the dissociation step SiH3CH3(a) → CH3(a) + SiH3(a) on the Si-terminated (10-11) slab of hexagonal MoSi2 was studied in harmonic transition-state theory on rev-vdW-DF2 (remark: this method missed its lab check on barriers), where its decadic logarithm of the forward rate coefficient in s⁻¹ at 200 °C equals -6.3, its decadic logarithm of the forward rate coefficient in s⁻¹ at 300 °C equals -3.3, its decadic logarithm of the forward rate coefficient in s⁻¹ at 400 °C equals -1.1, its log10 of the reverse rate constant in s⁻¹ at 300 °C, per site at unit coverages equals -8.3 and its log10 of the reactive sticking coefficient at 300 °C equals -15.4.
Within harmonic transition-state theory on r2SCAN+rVV10//rev-vdW-DF2, CH3F(ads) → CH3(ads) + F(ads) on Al-terminated Ni2Al3(10-11) (remark: the same calculation in rev-vdW-DF2 missed its lab check on barriers; a structure isn't fully relaxed) is found to have a decadic logarithm of the forward rate coefficient in s⁻¹ at 200 °C of 10.5, a decadic logarithm of the forward rate coefficient in s⁻¹ at 300 °C of 11.0, a decadic logarithm of the forward rate coefficient in s⁻¹ at 400 °C of 11.4, a log10 of the reverse rate constant in s⁻¹ at 300 °C, per site at unit coverages of -16.9 and a log10 of the reactive sticking coefficient at 300 °C of -0.3.
Within harmonic transition-state theory on RPBE//rev-vdW-DF2, decomposition of Al(Me-amd)I2* to AlI2* + Me-amd* on the Al-terminated (100) face of NiAl (Me-amd: N,N'-dimethylacetamidinate) (remark: a bond is so stretched that an adsorbate may be little more than its pieces; the surface itself rearranges; only an estimate, as no saddle converged; further bonds break past the saddle) is found to have a decadic logarithm of the forward rate coefficient in s⁻¹ at 200 °C of 1.3, a decadic logarithm of the forward rate coefficient in s⁻¹ at 300 °C of 3.2 and a decadic logarithm of the forward rate coefficient in s⁻¹ at 400 °C of 4.5.
the reaction Hf(CH3)(NH2)Cp2* → Hf(NH2)Cp2* + CH3* on Hf/N-terminated HfN(100) was studied in harmonic transition-state theory on r2SCAN+rVV10//rev-vdW-DF2 (remark: the same calculation in rev-vdW-DF2 missed its lab check on barriers), where its decadic logarithm of the forward rate coefficient in s⁻¹ at 200 °C equals 7.2, its decadic logarithm of the forward rate coefficient in s⁻¹ at 300 °C equals 8.3, its decadic logarithm of the forward rate coefficient in s⁻¹ at 400 °C equals 9.0 and its log10 of the reverse rate constant in s⁻¹ at 300 °C, per site at unit coverages equals 2.0.
the elementary step Rh(cyclo[CCHCHCHCH])(COD)* → Rh(COD)* + cyclo[CCHCHCHCH]* over Rh(100) (cod: 1,5-cyclooctadiene) was studied in harmonic transition-state theory on optB88-vdW//rev-vdW-DF2 (remark: the same calculation in rev-vdW-DF2 missed its lab check on barriers; an adsorbate's ring lies on the surface, and has nearly left its metal), where its decadic logarithm of the forward rate coefficient in s⁻¹ at 200 °C equals 6.4, its decadic logarithm of the forward rate coefficient in s⁻¹ at 300 °C equals 7.6 and its decadic logarithm of the forward rate coefficient in s⁻¹ at 400 °C equals 8.4.
MoO2I2* → MoO2I* + I* on Mo(321) already carrying 7.2 × 10¹⁴ CH3/cm² (A = 1.11 nm²) was studied in harmonic transition-state theory on r2SCAN+rVV10//rev-vdW-DF2 (remark: the same calculation in rev-vdW-DF2 missed its lab check on clean surfaces' barriers; the layer rearranges into a higher form than its reference, and a lower one may exist; the search may have missed a lower arrangement of the layer; no saddle, and the path may rise further; may be too fast, as any rise to the separated fragments isn't counted), where its decadic logarithm of the forward rate coefficient in s⁻¹ at 200 °C equals 6.0, its decadic logarithm of the forward rate coefficient in s⁻¹ at 300 °C equals 7.1, its decadic logarithm of the forward rate coefficient in s⁻¹ at 400 °C equals 7.9 and its common logarithm of the reaction probability per surface collision from the gas phase at 300 °C, layer blocking not included equals 0.0.
the surface reaction Ni(PF3)2(a) → Ni(PF3)(a) + PF3(a) on NiSi(010) terminated by both Ni and Si atoms (cell with b < a < c) was studied in harmonic transition-state theory on rev-vdW-DF2 (remark: this method missed its lab check on barriers), where its decadic logarithm of the forward rate coefficient in s⁻¹ at 200 °C equals 6.6, its decadic logarithm of the forward rate coefficient in s⁻¹ at 300 °C equals 7.7, its decadic logarithm of the forward rate coefficient in s⁻¹ at 400 °C equals 8.4 and its log10 of the reverse rate constant in s⁻¹ at 300 °C, per site at unit coverages equals 2.2.
Within harmonic transition-state theory on r2SCAN+rVV10//rev-vdW-DF2, the SiCl2CH3* fragmentation step giving CH3* + SiCl2* on a CoSi2(110) slab with an Co/Si mixed termination (remark: the same calculation in rev-vdW-DF2 missed its lab check on barriers) is found to have a decadic logarithm of the forward rate coefficient in s⁻¹ at 200 °C of 2.2, a decadic logarithm of the forward rate coefficient in s⁻¹ at 300 °C of 4.0, a decadic logarithm of the forward rate coefficient in s⁻¹ at 400 °C of 5.2 and a log10 of the reverse rate constant in s⁻¹ at 300 °C, per site at unit coverages of 6.6.
Within harmonic transition-state theory on rev-vdW-DF2, the reaction Ru(Me-amd)2(CO)2* → Ru(CH3NC(CH3)NCH2)(Me-amd)(CO)2* + H* on Ru(10-15) precovered with 5.9 Si per nm² (1.69 nm² cell, Me-amd: N,N'-dimethylacetamidinate) (remark: this method missed its lab check on clean surfaces' barriers; an adsorbed state may be short-lived; may be too fast, as any rise to the separated fragments isn't counted) is found to have a decadic logarithm of the forward rate coefficient in s⁻¹ at 200 °C of 5.9, a decadic logarithm of the forward rate coefficient in s⁻¹ at 300 °C of 7.3 and a decadic logarithm of the forward rate coefficient in s⁻¹ at 400 °C of 8.3.
Within harmonic transition-state theory on rev-vdW-DF2, the reaction HCl* → Cl* + H* on Ni-terminated δ-Ni2Si(100) (axes b < a < c) precovered with 2.9 PF3 per nm² (A = 1.05 nm²) (remark: this method missed its lab check on clean surfaces' barriers) is found to have a decadic logarithm of the forward rate coefficient in s⁻¹ at 200 °C of 12.8, a decadic logarithm of the forward rate coefficient in s⁻¹ at 300 °C of 12.8, a decadic logarithm of the forward rate coefficient in s⁻¹ at 400 °C of 12.8 and a log10 of the reverse rate constant in s⁻¹ at 300 °C, per site at unit coverages of 4.3.
Within harmonic transition-state theory on r2SCAN+rVV10//rev-vdW-DF2, the elementary step BHOC(CH3)(CHC(CH3)(O))(ads) → acac(ads) + BH(ads) on the Ir(100) surface (acac: acetylacetonate) (remark: the same calculation in rev-vdW-DF2 missed its lab check on barriers) is found to have a decadic logarithm of the forward rate coefficient in s⁻¹ at 200 °C of 5.8, a decadic logarithm of the forward rate coefficient in s⁻¹ at 300 °C of 7.0, a decadic logarithm of the forward rate coefficient in s⁻¹ at 400 °C of 7.9 and a log10 of the reverse rate constant in s⁻¹ at 300 °C, per site at unit coverages of 2.2.
the reaction Ru(C6H6)(chd)* → Ru(cyclo[CH2CHCHCHCHCH])(C6H6)* + H* on Al-terminated RuAl(100) precovered with 4.3 C2H5 per nm² (1.61 nm² cell, chd: 1,3-cyclohexadiene) was studied in harmonic transition-state theory on r2SCAN+rVV10//rev-vdW-DF2 (remark: the same calculation in rev-vdW-DF2 missed its lab check on clean surfaces' barriers; may be too fast, as any rise to the separated fragments isn't counted), where its decadic logarithm of the forward rate coefficient in s⁻¹ at 200 °C equals 2.0, its decadic logarithm of the forward rate coefficient in s⁻¹ at 300 °C equals 3.9, its decadic logarithm of the forward rate coefficient in s⁻¹ at 400 °C equals 5.1 and its common logarithm of the reaction probability per surface collision from the gas phase at 300 °C, layer blocking not included equals -8.4.